{"formula": "antimony-doped Hf0.5Zr0.5O2, monoclinic P21/c polymorph, 12.5% cation-site substitution, 3.12% of O sites vacant as compensation", "case": "stress-free, Hf14Zr14Sb4O62 SQS supercell, one configuration", "xc": "r2SCAN+rVV10", "mass per unit volume [g cm⁻³]": 7.679, "effective frequency of the polar lattice vibrations [cm⁻¹]": 318}
{"formula": "aqueous cleavage of the Si-O bond of Si(C(CH3)3)(OH)2-OSiH3 (a cluster model of a low-k film or a silane's monolayer) by OH⁻", "case": "associative pathway, 3 additional explicit waters, etchant concentration 1 mol/L", "xc": "r2SCAN-D4/SMD//B3LYP-D4", "remark": "this method missed its lab check; the change with temperature is unreliable", "log10 of the Eyring rate constant per bond (s⁻¹) at 80 °C and 1 M etchant": 1.4}
{"formula": "the reaction Ti(NH)F* → TiF* + NH* on N/Ti-terminated TiN(100)", "xc": "harmonic transition-state theory on RPBE//rev-vdW-DF2", "log10 of the forward rate coefficient in s⁻¹ at 200 °C": -14.5, "log10 of the forward rate coefficient in s⁻¹ at 300 °C": -9.7, "log10 of the forward rate coefficient in s⁻¹ at 400 °C": -6.3, "log10 of the backward rate constant in site⁻¹ s⁻¹ at 300 °C and unit coverages": 7.4}
{"formula": "hydroxylated α-Al2O3(0001), with 5.1 terminal OH and 5.1 bridging OH per nm²", "case": "reaction O-H* + Hf(NEtMe)4 → O-Hf(NEtMe)3* + HNEtMe (first ligand exchange), A = 1.37 nm² per surface cell", "xc": "HSE06-D3(BJ)//r2SCAN+rVV10", "remark": "r2SCAN+rVV10 missed its lab check on barriers; no saddle was found; the barrier from the intact adsorbed state is unknown", "overall energy barrier including desorption (largest rise from any state to a later one) [eV]": 0.42}
{"formula": "the gas-phase reaction SnCl3(OH) → SnCl2(OH) + Cl", "xc": "PBE0-D3(BJ)", "Sn-Cl bond length to the leaving ligand in the reactant [Å]": 2.300, "total Mayer-Wiberg bond order to the leaving ligand": 0.83, "relaxed force constant of the bond that breaks [N/m]": 242, "net charge on the dissociating ligand in the undissociated reactant from Bader analysis [e]": -0.54, "electronic bond dissociation energy without fragment relaxation [kJ mol⁻¹]": 361}
{"formula": "Lu5Si3C", "sg": "P6_3/mcm", "case": "after r2SCAN structural relaxation", "xc": "r2SCAN + Boltzmann transport with a constant mean free path", "remark": "this method missed its lab check; a component's sign depends on the scattering that is assumed; so anisotropic that a polycrystal's value can lie far from the mean", "ordinary Hall effect (OHE) coefficient in a weak a-axis magnetic field at 295 K (negative for electrons) [×10⁻¹⁰ m³/C]": 11.3, "weak-field ordinary Hall constant at 295 K for a c-axis field (positive if hole-like) [×10⁻¹⁰ m³/C]": -4.17, "directionally averaged low-field Hall coefficient R_0 at T = 295 K [×10⁻¹⁰ m³/C]": 6.14}
{"formula": "short-circuited Pt(001)/BaTiO3(001)/Pt(001) capacitor with a tetragonal P4mm film", "case": "thickness 17 cation planes, terminated by BaO, in-plane biaxial strain -2%, face-centered cubic platinum strained to match the ferroelectric, abrupt junctions, single-domain state", "xc": "PBEsol on r2SCAN+rVV10 geometries", "remark": "the same calculation in r2SCAN+rVV10 missed its lab check; a band edge may be pinned at the Fermi level; includes any change in the interface's bonding", "ferroelectric modulation of the electron barrier height (polarisation away from minus towards the electrode) [eV]": -0.43}
{"formula": "wurtzite InN", "sg": "P63mc", "case": "Al on In's site, neutral, 1e20 defects/cm³, averaged over directions", "xc": "PBEsol (partly with r2SCAN force constants) + T-matrix and Boltzmann transport", "remark": "the same calculation in r2SCAN missed its lab check; the host's gap nearly or wholly closes in this functional", "lattice thermal conductivity κ_L at room temperature for a boundary mean free path of 20 nm [W/mK]": 9.60, "lattice thermal conductivity κ_L at room temperature for a boundary mean free path of 100 nm [W/mK]": 21.0, "lattice thermal conductivity κ_L at room temperature for a boundary mean free path of 1000 nm [W/mK]": 40.4}
{"formula": "bare NiAl(110)", "case": "surface Al atom (bonded to 6 Ni and 3 Al, and to F and C of the adsorbate; 0.1 Å above the adsorbate-free surface's top heavy atom) beside reacted hexafluorobutadiene (split into 2 × F (on Al) and C4F4 (on Al and Ni)), coverage 1.08 per nm²", "xc": "r2SCAN ΔSCF on r2SCAN+rVV10 geometries", "remark": "its lab check passed, but had no case like this; its calibration, in a metal, may not carry over; other products may be lower", "Al 2p3/2 core-level binding energy (CLBE, Fermi-level reference, aligned to one measured peak) [eV]": 73.39}
{"formula": "Al(hfac) adsorbed on Al-terminated θ-CuAl2(001)", "case": "hfac: hexafluoroacetylacetonate", "xc": "rev-vdW-DF2", "longest C-C bond length in the adsorbate [Å]": 1.52, "r_max(C–F), adsorbate-internal bonds [Å]": 1.39}
{"formula": "the reaction CH2OH* → HCHO* + H* on Si/Ti-terminated C54-TiSi2(131) (axes a < b < c)", "xc": "RPBE//rev-vdW-DF2", "remark": "not checked against measurements", "surface reaction energy ΔE, each adsorbate in its own cell [eV]": -0.59}
{"formula": "monoclinic HfO2", "case": "Ru interstitial defect (Ru_i), charge +3, spin 1/2, about Ci symmetry, nucleus: Hf with 7 O at 2.03 to 2.28 Å and 1 Ru at 2.58 Å, 2.58 Å from the atom with the most spin, mean of 2 alike", "xc": "DFT-HSE06", "net spin within the atom's Voronoi cell [electrons]": -0.004, "N_d↑ − N_d↓ in the atom's PAW sphere [electrons]": -0.004}